{"compound": "unimolecular decomposition of GeCl2(PH3)(g) to GeCl(PH3)(g) and Cl(g)", "method": "r2SCAN-D4//ωB97X-D3(BJ)", "remark": "not checked against measurements", "bond dissociation energy at 0 K [eV]": 3.87}
{"compound": "single Rh adatom at an A-type step on Rh(111) with 50% Al in the edge row, at every other site", "method": "transition-state theory on PBEsol", "remark": "the same calculation in r2SCAN+rVV10 missed its lab check on barriers; the added element's arrangement is assumed; the prefactor is assumed, and may be tenfold off", "rate per path of descending the step by exchange (25 °C) [s⁻¹]": 3e+07, "rate per path of descending the step by exchange (100 °C) [s⁻¹]": 2.8e+08, "rate per path of descending the step by exchange (250 °C) [s⁻¹]": 3.6e+09, "rate per path of descending the step by exchange (400 °C) [s⁻¹]": 1.5e+10}
{"compound": "beta-Si3N4", "space_group": "P6_3/m", "system": "Al_Si-C_N, q = +1, S = 1/2, 3-fold coordinated N site with a mean Si–N distance of 1.73 Å, approximate C1 symmetry", "method": "PBEsol on HSE06 geometries", "net spin on all the Al atoms [electrons]": 0.06, "net spin on all the C atoms [electrons]": 0.49, "net spin on all the N atoms [electrons]": 0.38, "net spin on all the Si atoms [electrons]": 0.06}
{"compound": "an O vacancy near the interface of Al2O3 on Al0.25Ga0.75N(0001)", "system": "2.9 Å into the amorphous Al2O3 from interface 2, the N face, (000-1), of Al0.25Ga0.75N against Al2O3, at a site bonded to 3 Al", "method": "HSE06", "remark": "one site in one model", "net spin moment (charge state +2) [μB]": 0.00, "shortest distance across the vacancy, Al-Al (charge state +2) [Å]": 3.35}
{"compound": "initially bare RuAl(110), after adsorbing 8.0 I per nm²", "system": "reaction HI(g) → I(surface) + 1/2 H2(g), 1.00 nm² cell", "method": "RPBE//r2SCAN+rVV10", "remark": "r2SCAN+rVV10 missed its lab check; r2SCAN+rVV10's magnetism here may be an artefact", "mean reaction energy (from zero up to this coverage) [eV]": -0.96}
{"compound": "ordered Hf0.5Zr0.5O2", "space_group": "P-1", "system": "Mg_Hf defect, ordered alloy", "method": "r2SCAN", "unpaired electrons (charge 0)": 0.0, "unpaired electrons (charge -1)": 1, "unpaired electrons (charge -2)": 0.0}
{"compound": "inward F diffusion at stepped Mo(321)", "system": "1.8 F/nm², most stable surface site → most stable subsurface site within the top 2.15 Å", "method": "rev-vdW-DF2", "remark": "not checked against measurements", "overall barrier (without zero-point energy) [eV]": 5.71, "zero-point correction to the barrier [eV]": 0, "rate prefactor (300 °C) [s⁻¹]": 2.3e+12}
{"compound": "intermediate in the aqueous oxidation of the Si-Ge bond of SiH2F-GeH3 (a cluster model of SiGe) by H2O2", "system": "3 further explicit waters, etchant at 1 mol/L, multistep oxidation; at this point: adduct", "method": "B3LYP-D4/C-PCM", "Si-Ge distance (bond to the leaving group) [Å]": 2.411, "Si-O distance (new bond) [Å]": 1.918, "angle between the new bond and the bond to the leaving group [degrees]": 85}
{"compound": "α-cristobalite SiO2(101) with 4.9 single silanols per nm²", "system": "etch step (*O)3Si(OCH3) + HF(g) + H2O(g) → (*O)2SiF(OCH3) + *OH + H2O(g) (HF breaking the Si-O back bond, with H2O as the proton's relay), 1.63 nm² cell", "method": "HSE06-D3(BJ)//r2SCAN+rVV10", "remark": "not checked against measurements", "co-adsorption energy of both molecules before reaction (negative if bound) [eV]": -1.37, "reaction energy (from the separated reactants to the separated products) [eV]": 0.39, "reaction energy (from the separated reactants to the separated products, at the best site found) [eV]": -0.38}
{"compound": "gaseous WO2H(OiPr)⁻", "system": "doublet, anion of: hydrido(isopropoxo)dioxotungsten", "method": "ωB97X-D3(BJ)", "largest O-W-O angle [degrees]": 118}
{"compound": "HBr on 4H-SiC(0001) terminated by one H atom per surface Si atom", "system": "adsorbed without dissociation, 1.02/nm²", "method": "r2SCAN+rVV10", "remark": "not checked against measurements", "adsorption energy (negative if bound) [eV]": -0.13}
{"compound": "amorphous In-Zn oxide (In:Zn = 1:1)", "system": "In atom (bonded to 5 O; to 6 O without the defect; 2.23 Å from the defect) at an O vacancy holding one H (charge +1; as H on metal; the missing O was bonded to 4 In; nearest metals In at 2.1 Å, In at 2.2 Å, In at 2.2 Å, In at 2.4 Å and Zn at 3.5 Å)", "method": "HSE06 on r2SCAN geometries", "remark": "such values missed their lab check, which had only other elements; a learned potential made the glass", "quadrupole coupling C_Q of ¹¹⁵In [MHz]": -223}